DFT results

Formula, System, Method, Remark, ¹⁷O quadrupole coupling C_Q (eQV_zz/h) [MHz]
amorphous InGaZnO4 with a low mass density of 4.75 g cm⁻³, "O atom (bonded to 1 In, 1 Ga and 1 Zn; 3.32 Å from the defect) at interstitial H (charge +1; as a hydroxyl; nearest metals Ga at 2.2 Å, Zn at 2.3 Å, Zn at 2.4 Å, In at 3.1 Å and Ga at 3.1 Å)", HSE06 on r2SCAN geometries, such values missed their lab check; a learned potential made the glass; includes a lasting rearrangement of the glass, 5.28